Calculated properties

Calculations on the reaction MoCl5 → MoCl4* + Cl* at a full inhibitor layer of methanethiol (bound by MeSH → CH3S* + ½ H2; 6.2 per nm²), less one molecule per cell, on clean TiN(100) (simulation cell cross-section 1.78 nm²) with r2SCAN+rVV10 yield a reacting Mo-Cl distance at the transition state of 3.27 Å and a reacting Cl-Ti distance at the transition state of 2.31 Å.